{"compound": "NaTi₉Ta₄NS₂₅(001) surface", "space_group": "P1", "system": "slab: large", "method": "DFT (r2SCAN)", "H adsorption energy (r2SCAN) [eV]": -0.19, "energy of adsorption of OH (r²SCAN meta-GGA) [eV]": 0.68, "ΔE(H*) − ΔE(OH*) computed with r2SCAN [eV]": -0.87}
{"compound": "ZrW₃Zn(001) surface", "space_group": "P4/nmm", "system": "slab: large", "method": "DFT (r2SCAN)", "H adsorption energy (r2SCAN) [eV]": -0.53, "N adsorption energy (r2SCAN) [eV]": -2.09, "r²SCAN adsorption energy difference ΔE_H* − ΔE_N* [eV]": 1.57}
{"compound": "Ni₁₈ZnGa₁₁Al₆(0001) surface", "space_group": "P6̄2m", "method": "DFT (r2SCAN)", "H adsorption energy (r2SCAN) [eV]": -0.87, "Cl adsorption energy (r2SCAN) [eV]": -1.52, "r²SCAN adsorption energy difference ΔE_H* − ΔE_Cl* [eV]": 0.64}
{"compound": "TiNi₂Cu(112) surface", "space_group": "I4/mmm", "system": "slab: large", "method": "DFT (r2SCAN)", "H adsorption energy (r2SCAN) [eV]": -0.86, "N adsorption energy (r2SCAN) [eV]": -1.13, "r²SCAN adsorption energy difference ΔE_H* − ΔE_N* [eV]": 0.28}
{"compound": "YNi₆Si₆(001) surface", "space_group": "P4̄b2", "system": "slab: large", "method": "DFT (r2SCAN)", "H adsorption energy (r2SCAN) [eV]": -0.37, "S adsorption energy (r2SCAN) [eV]": -1.92, "r²SCAN adsorption energy difference ΔE_H* − ΔE_S* [eV]": 1.55}
{"compound": "Zr₂Ge₂PS(001) surface", "space_group": "P4mm", "system": "slab: large", "method": "DFT (r2SCAN)", "H adsorption energy (r2SCAN) [eV]": -0.78, "S adsorption energy (r2SCAN) [eV]": -0.83, "r²SCAN adsorption energy difference ΔE_H* − ΔE_S* [eV]": 0.05}
{"compound": "Hf5Re3Hg3", "space_group": "P4/mmm", "system": "(001) surface", "method": "DFT (r2SCAN)", "H adsorption energy (r2SCAN) [eV]": 0.12}
{"compound": "Ti₅MnC₆(131) surface", "space_group": "C2/m", "system": "slab: large", "method": "DFT (r2SCAN)", "H adsorption energy (r2SCAN) [eV]": -0.50, "S adsorption energy (r2SCAN) [eV]": -1.23, "r²SCAN adsorption energy difference ΔE_H* − ΔE_S* [eV]": 0.73}
{"compound": "Pt₄ZnGa₄Si₃(111) surface", "space_group": "P4̄2m", "system": "slab: large", "method": "DFT (r2SCAN)", "H adsorption energy (r2SCAN) [eV]": -0.52, "energy of adsorption of CO (r²SCAN meta-GGA) [eV]": -0.70, "ΔE(H*) − ΔE(CO*) computed with r2SCAN [eV]": 0.17}
{"compound": "Mn₂FeAl₃(103) surface", "space_group": "P4/mmm", "system": "slab: large", "method": "DFT (r2SCAN)", "H adsorption energy (r2SCAN) [eV]": -0.50}
{"compound": "Nb₃Cu₂Tl₂(001) surface", "space_group": "P4/mmm", "system": "slab: large", "method": "DFT (r2SCAN)", "H adsorption energy (r2SCAN) [eV]": 0.34}
{"compound": "FeB(001) surface", "space_group": "Pccn", "system": "slab: large", "method": "DFT (r2SCAN)", "H adsorption energy (r2SCAN) [eV]": -0.07}